Calculations on gaseous Ta(NEtMe)⁺ (quartet, rearranged, cation of: (ethylmethylamido)tantalum) with ωB97X-D3(BJ) (remark: a ground state's spin is unsure) yield a zero-point energy of 3.015 eV.
With scalar-relativistic MP2, we obtain for a single gas-phase pair of neutral He and Mg atoms (lowest electronic state found, relative to the separated-atom limit) (remark: not checked against measurements) a potential energy of interaction with the atoms 2 Å apart of 0.737 eV, a potential energy of interaction with the atoms 2.2 Å apart of 0.499 eV, a potential energy of interaction with the atoms 2.4 Å apart of 0.331 eV, a potential energy of interaction with the atoms 2.6 Å apart of 0.215 eV, a potential energy of interaction with the atoms 2.8 Å apart of 0.136 eV and a potential energy of interaction with the atoms 3 Å apart of 0.084 eV.
With RPBE on r²SCAN geometries, we obtain for Zn on Ta's site in amorphous Ta4N5 (mean over sites) (remark: not checked against measurements; a learned potential made the glass) a substitutional formation energy referenced to bulk Zn and bulk Ta of 1.81 eV.
With PBEsol on r²SCAN+rVV10 geometries, we obtain for rutile-structured TiO2 with 4 lanthanum substituted for titanium and 2 missing oxygen atoms per 8 formula units (lowest arrangement found, stress-free, space group Cc, the ideal rutile cell's axes a ≤ b) (remark: not checked against measurements; the rutile cell is probably only metastable; the rutile cell is partly reconstructed) a site-averaged aa component of the O Born effective charge tensor of -2.50 e, an average Z*_bb(O) of -2.50 e and an average dynamical effective charge of oxygen in the c direction of -2.69 e.
Calculations on dmbd adsorbed on Al-terminated RuAl(100) (dmbd: 2,3-dimethylbutadiene) with optB88-vdW//rev-vdW-DF2 (remark: the same calculation in rev-vdW-DF2 missed its lab check) yield a binding energy to the surface (negative if bound) of -2.09 eV and an E_form using CH4 gas and H2 gas as references of 3.66 eV.
Calculations on the reaction Ti-O + H2O → Ti-OH + H-O of one molecule with one Ti-O bond in non-crystalline SrTiO3 (one site chosen for a low-lying TS, bond length 1.8 Å, attacked Ti neighbors: 5 O, leaving O neighbors: 1 Ti + 3 Sr, angles to the bond: 100°, 100°, 106°) with transition-state theory on r²SCAN+rVV10 (remark: not checked against measurements; a learned potential made the glass; other bonds change too; the search is unsure in glasses with a metal; includes the molecule's move from another atom, where it may react more easily; rough, as the saddle's unstable mode wasn't resolved; the attacked bond doesn't fully break; a higher saddle may lie on the way; no tunnelling or back reaction) yield a log₁₀ k (k in s⁻¹, from the reactant complex, 400 °C) of 11.0 and a log₁₀ k (k in s⁻¹, from the reactant complex, 900 °C) of 12.1.
Calculations on gaseous AlCl(SH) (name: chloro(sulfanyl)aluminium) with ωB97X-D3(BJ) yield a zero-point energy of 0.301 eV.
With r²SCAN+rVV10, we obtain for Au4/Co(0001) (lowest-energy structure found, unreacted with the surface) (remark: this method missed its lab check; a larger cell may hold a lower, longer shape) a −E_form per atom of the adsorbed cluster, relative to isolated adatoms (positive = stable) of 0.11 eV, a detachment energy of one atom to an isolated adatom of 0.08 eV, a formation energy per metal atom (reference: bulk metal) of 0.10 eV, a per-atom atomisation energy of the adsorbed cluster into gas-phase atoms, leaving the clean slab of 3.72 eV and a fragmentation energy into adsorbed clusters of 2 and 2 atoms of 0.26 eV.
With r²SCAN on HSE06 geometries, we obtain for germanium in an interstitial position (Ge(i)) in diamond cubic silicon (space group #227) (charge +1, spin 1/2, about C3v symmetry, nucleus: Si with 4 Si at 2.35 to 2.38 Å, 5.09 Å from the atom with the most spin) (remark: this charge is never the stable one; probably depends on the cell's size) an integrated spin magnetization in the atom's Voronoi volume of 0.033 electrons.
With rev-vdW-DF2, we obtain for the band of the antisymmetric deformation of CH3 bonded to Si (4 modes per cell) at the reacting site after the step N-H* + SiMe2(NMe2)2 → N-SiMe2(NMe2)* + HNMe2 on β-Si3N4(0001) with NH2 and NH coverages of 6.0 and 6.0 nm⁻² (cell area 1.5 nm²) (remark: such values missed their lab check in r2SCAN+rVV10; the product may have lower forms) a mean harmonic wavenumber weighted by IR intensity of 1412 cm^-1.
Calculations on the reaction O-MoF5* + H2O → O-MoF4(OH)* + HF (co-reactant's ligand exchange; following O-H* + MoF6 → O-MoF5* + HF; the grafted Mo is bonded to one O of the surface) on hydroxyl-covered α-Al2O3(0001) surface bearing 15.3 bridging OH groups nm⁻² (1.37 nm² surface cell) with transition-state theory on ωB97M-V//r²SCAN+rVV10 (remark: r2SCAN+rVV10 missed its lab check on barriers; the saddle may be that of another motion) yield a log10 of the reaction rate per free site in s⁻¹ from the gas at 1 Torr and 100 °C of -2.7, a log10 of the reaction rate per free site in s⁻¹ from the gas at 1 Torr and 200 °C of -2.2, a log10 of the reaction rate per free site in s⁻¹ from the gas at 1 Torr and 300 °C of -1.9, a log10 of the reaction rate per free site in s⁻¹ from the gas at 1 Torr and 400 °C of -1.7, a log10 of the rate coefficient in s⁻¹ for crossing the barrier out of the adsorbed state at 100 °C of -0.3 and a log10 of the rate coefficient in s⁻¹ for crossing the barrier out of the adsorbed state at 200 °C of 1.8.
With ωB97M-V/SMD//B3LYP-D4 with no outer waters, we obtain for [Ni(OH)2(H2O)4]⁺ in aqueous solution (S = 1/2 state in an octahedral environment) a Ni IAO atomic charge of 1.54 e, a mean q_IAO per H₂O ligand of 0.12 e, an average intrinsic atomic orbital (IAO) charge per OH ligand of -0.51 e, a most positive H atomic charge (IAO) of 0.443 e and an atomic spin population of nickel of 1.11.
With RPBE, we obtain for C at the (11-23)[1-100] symmetric tilt grain boundary in hcp Ru (one solute atom per 0.83 nm²) (remark: only its sign in r2SCAN was checked against measurements) a free-surface minus interface segregation energy per solute atom (Rice-Wang, negative = embrittling), with the most stable site on either fracture surface of -0.65 eV.
Calculations on gaseous AlMeCl2 (name: dichloro(methyl)aluminium) with r²SCAN-D4//ωB97X-D3(BJ) yield an adiabatic ionization potential of 9.98 eV.
Calculations on the gas-phase addition pathway from MoOF4 + CH3OH to Mo(CH3O)(OH)F4 with CCSD(T)//ωB97X-D3(BJ) (remark: not checked against measurements) yield a molar reaction enthalpy Δ_rH at T = 298 K of 16.6 kJ mol⁻¹.
With CCSD(T)//ωB97X-D3(BJ), we obtain for gaseous CF3C≡CF (name: tetrafluoropropyne) (remark: not checked against measurements) a first VDE of the corresponding monoanion of 2.19 eV.